Ta2Ni3Al (P63/mmc)
functional: r2SCAN
saturation magnetization: 0.34 T
spin polarization at the Fermi level: 51 %

EuAl2O(BO3)2 (R32)
functional: r2SCAN
electron occupation of the 5d subshell per europium atom: 0.7
band center ε_5d − E_VBM of occupied Eu states: -7.19 eV
electron occupation of the 4f subshell per europium atom: 7.0
band center ε_4f − E_VBM of occupied Eu states: -0.04 eV
electron occupation of the 3p subshell per aluminum atom: 0.7
band center ε_3p − E_VBM of occupied Al states: -7.85 eV